Simulation summary

Formula, Method, Remark, log10 of the high-pressure-limit rate constant in s⁻¹ at 200 °C, log10 of the high-pressure-limit rate constant in s⁻¹ at 300 °C, log10 of the high-pressure-limit rate constant in s⁻¹ at 400 °C
gas-phase reaction GeH3(iPr) → GeH4 + propene, transition-state theory on ωB97M(2)//ωB97M-V, not checked against measurements, -31.2, -23.4, -17.9
gas-phase reaction InH2(tBu) → InH + isobutane, transition-state theory on CCSD(T)//ωB97M-V, not checked against measurements; the program warned about an electronic state, -7.1, -3.4, -0.8
gas-phase reaction W(NEtMe)5 → W(NHMe)(NEtMe)4 + C2H4, transition-state theory on r²SCAN-D4//PBE0-D3(BJ), not checked against measurements, -11.9, -7.5, -4.4
gas-phase reaction Zn(NEt2)2 → Zn(NHEt)(NEt2) + C2H4, transition-state theory on ωB97M(2)//PBE0-D3(BJ), not checked against measurements, -15.9, -10.6, -6.9
gas-phase reaction La(nPr)3 → LaH(nPr)2 + propene, transition-state theory on ωB97M-V//PBE0-D3(BJ), not checked against measurements; the saddle lies below the separated products, 5.2, 6.7, 7.8
gas-phase reaction GeEt2 → GeHEt + C2H4, transition-state theory on ωB97M(2)//PBE0-D3(BJ), not checked against measurements; the saddle lies below the separated products, 4.5, 6.0, 7.1
gas-phase reaction SnCl3(NHiPr) → SnHCl3 + HN=CMe2, transition-state theory on PBE0-D3(BJ), not checked against measurements, -9.6, -5.6, -2.7
gas-phase reaction TaF4(OtBu) → TaF4(OH) + Me2C=CH2, transition-state theory on ωB97M(2)//PBE0-D3(BJ), not checked against measurements, -2.2, 0.7, 2.7
gas-phase reaction Sn(iPr)(NMe2)3 → SnH(NMe2)3 + propene, transition-state theory on ωB97M-V//PBE0-D3(BJ), not checked against measurements, -20.5, -14.5, -10.3
the gas-phase reaction Cd(NEt2)2 → CdH(NEt2) + EtN=CHMe, transition-state theory on ωB97M-V//PBE0-D3(BJ), not checked against measurements, -6.4, -2.9, -0.5
gas-phase reaction BCl2(NiPr2) → BCl2(NHiPr) + propene, transition-state theory on ωB97M-V//PBE0-D3(BJ), not checked against measurements, -20.3, -14.3, -10.0
gas-phase reaction TeH(NHtBu) → Te + tBuNH2, transition-state theory on ωB97M-V//PBE0-D3(BJ), not checked against measurements; the products need a change of spin, -3.3, -0.5, 1.6
gas-phase reaction SeH(NMe2) → Se + HNMe2, transition-state theory on CCSD(T)//PBE0-D3(BJ), not checked against measurements; the products need a change of spin, -2.1, 0.6, 2.4
gas-phase reaction Si(OMe)3(OtBu) → Si(OH)(OMe)3 + Me2C=CH2, transition-state theory on ωB97M-V//PBE0-D3(BJ), not checked against measurements, -11.3, -6.9, -3.8
gas-phase reaction Si(NEt2)4 → Si(NHEt)(NEt2)3 + C2H4, transition-state theory on PBE0-D3(BJ), not checked against measurements, -17.9, -12.3, -8.4
the gas-phase reaction SiCl3(NMe2) → SiHCl3 + MeN=CH2, transition-state theory on r²SCAN-D4//PBE0-D3(BJ), not checked against measurements, -20.4, -14.6, -10.4
the gas-phase reaction ZnHCl → Zn + HCl, transition-state theory on ωB97M-V//PBE0-D3(BJ), not checked against measurements; the program warned about an electronic state, -18.3, -12.6, -8.6
gas-phase reaction S(OEt)2 → S(OH)(OEt) + C2H4, transition-state theory on r²SCAN-D4//ωB97M-V, not checked against measurements, -8.8, -4.8, -2.0
gas-phase reaction SiCl3(NHiPr) → SiHCl3 + HN=CMe2, transition-state theory on r²SCAN-D4//PBE0-D3(BJ), not checked against measurements, -16.3, -11.2, -7.6
gas-phase reaction ZnMe(NEtMe) → ZnHMe + MeN=CHMe, transition-state theory on ωB97M(2)//PBE0-D3(BJ), not checked against measurements, -5.7, -2.4, 0.0
gas-phase reaction ZnH(NEt2) → ZnH(NHEt) + C2H4, transition-state theory on CCSD(T)//PBE0-D3(BJ), not checked against measurements, -16.3, -11.1, -7.3
gas-phase reaction Zr(MeCp)Et3 → Zr(MeCp)HEt2 + C2H4, transition-state theory on ωB97M-V, not checked against measurements; the saddle lies below the separated products, 1.3, 3.3, 4.7
the gas-phase reaction Hf(vinyl)4 → HfH(vinyl)3 + C2H2, transition-state theory on CCSD(T)//ωB97M-V, not checked against measurements; the saddle lies below the separated products, -6.3, -2.8, -0.4
gas-phase reaction ZnH(SMe) → Zn + MeSH, transition-state theory on ωB97M(2)//PBE0-D3(BJ), not checked against measurements, -16.6, -11.3, -7.6
gas-phase reaction AlMe2(NHtBu) → AlMe2(NH2) + Me2C=CH2, transition-state theory on ωB97M(2)//PBE0-D3(BJ), not checked against measurements, -20.3, -14.4, -10.2
gas-phase reaction Ti(nPr)(OMe)3 → TiH(OMe)3 + propene, transition-state theory on ωB97M-V//PBE0-D3(BJ), not checked against measurements, -3.8, -0.9, 1.2
gas-phase reaction Bi(OiPr)3 → Bi(OH)(OiPr)2 + propene, transition-state theory on r²SCAN-D4//PBE0-D3(BJ), not checked against measurements, -10.8, -6.4, -3.3
the gas-phase reaction Hf(NMe2)3(OiPr) → Hf(NMe2)3(OH) + propene, transition-state theory on ωB97M(2)//PBE0-D3(BJ), not checked against measurements, -16.6, -11.3, -7.6
gas-phase reaction RuHI2 → RuI + HI, transition-state theory on CCSD(T)//PBE0-D3(BJ), not checked against measurements; the saddle lies below the separated products; spin-orbit coupling is treated only roughly; the program warned about an electronic state, -8.1, -3.8, -0.8
the gas-phase reaction Ga(nPr)3 → GaH(nPr)2 + propene, transition-state theory on ωB97M-V//PBE0-D3(BJ), not checked against measurements, -2.0, 0.8, 2.7
gas-phase reaction Sn(tBu)(NMe2)3 → SnH(NMe2)3 + Me2C=CH2, transition-state theory on CCSD(T)//PBE0-D3(BJ), not checked against measurements, -21.0, -15.0, -10.7
gas-phase reaction AsH2(OH) → AsH + H2O, transition-state theory on CCSD(T)//PBE0-D3(BJ), not checked against measurements; the products need a change of spin, -10.4, -6.2, -3.3